DFT results

crystal; system; method; Hirshfeld spin population of the CO ligand; Hirshfeld spin population on the nitrosyl ligand
gaseous CrCp(CO)(NO); name: carbonyl(cyclopentadienyl)(nitrosyl)chromium; ωB97X-D3(BJ); 0.15; -1.03